Simulation summary

formula & space group & system & functional & result \\
\hline
Sr2Li2HfSe5 & C2/m & -1% (001) biaxial strain & GGA-PBEsol & minimum optical phonon frequency ω_min at the Γ point (imaginary modes negative) 39.10 cm-1 \\
Cs5CuSbAs & R3m & - & r2SCAN+D3(BJ)-ATM & atomic volume 41 Å3/atom \\
Al2Se5 & C2/m & - & r2SCAN+rVV10 & hole effective mass (harmonic mean over directions) 0.808 m_e \\
PbLaZnNbO6 & R3 & - & HSE06 & transverse acoustic velocity v_T in polycrystalline form 2.435 km/s; Debye temperature from elastic constants 343.7 K \\